DFT results

optB88-vdW gives CsNaZrF6 (P312) a volume per atom of 21.1 Å3/atom.
DFT (r2SCAN) predicts that Sr2InO3F (P4/nmm) has a volume per atom of 15.7 Å3/atom.